DFT results

BaCdAl₂Si [Imm2, no. 44] by r2SCAN => ΔH_f -0.29 eV per atom
BaGeAs2O8 [C2/m], +1% biaxial strain in the (001) plane by r2SCAN => V/N 14.2 Å^3/atom
TiCu₂Al [Fm3̄m, no. 225], +1.6% equibiaxial strain in (001) by HSE06 (remark: without LO-TO splitting) => highest optical phonon frequency at Γ 304 cm-1
Rb₂LaYO₄ [P2/m, no. 10] by LDA => effective mass of electrons 0.61 m₀
MgHfSb [P4/nmm] by MS-B86bl => electronic density of states near the Fermi level (within about 0.2 eV) 0.305 states/eV per atom
NbNiGe [P-62m] by PBEsol => electronic density of states near the Fermi level (within about 0.2 eV) 0.812 states/eV per atom, Hill shear modulus 99.26 GPa, Young's modulus E in the Hill approximation 256.2 GPa, total energy with respect to the P4/nmm structure 16.63 meV atom⁻¹, ν_VRH 0.291, longitudinal sound velocity v_l (polycrystalline) 6.156 km/s
Ba₂TlSbO₆ [I4/m, no. 87] by r2SCAN (remark: doubtful: the cell is unstable against strain in DFT) => elastic stiffness constant C44 5.13 GPa, ν_VRH 0.417
TiCr2 [Fd-3m], +1.12% shear strain between [001] and [110] by HSE12 (remark: without LO-TO splitting) => highest optical phonon frequency at Γ 409 cm-1
delta′-Ti₂N [I4₁/amd, no. 141], +2% equibiaxial strain in (001), other strain components zero by HSE06 => calculated band gap E_g 0.00 eV
YZn₂Ge₂ [P3̄m1, no. 164] by vdW-DF2 => electronic density of states near the Fermi level (within about 0.2 eV) 0.424 states/eV per atom
SrZrPt₂Zn₂ [P3̄m1, no. 164] by r2SCAN => V/N 20.7 Å^3/atom
Rh₂CdIn₃ [Fmmm, no. 69] by r2SCAN => electronic density of states near the Fermi level (within about 0.4 eV) 0.408 states/eV per atom, max. Γ phonon freq. (computed cell) 232.6 cm-1